DFT results

ZnO:Si (P63mc, [Si] = 1.2×10²¹ cm⁻³, 2.78% of Zn sites), periodic array of neutral dopants, at the undoped r2SCAN lattice, no spin-orbit coupling by r2SCAN (remark: the same calculation in HSE06 missed its lab check) => E_F − E_V 2.786 eV, optical band gap widening 1.767 eV, electron conductivity effective mass 0.573 m_0, bare plasma frequency ω_p 2.38 eV